According to DFT-HSE06, substitutional gold on the platinum site (site 3 of 4) in Pt₉InSn₂ (space group P4/mmm, tetragonal) (substitution level 1/36) has an electronic density of states near the Fermi level (within about 0.4 eV) of 0.345 states/eV per atom.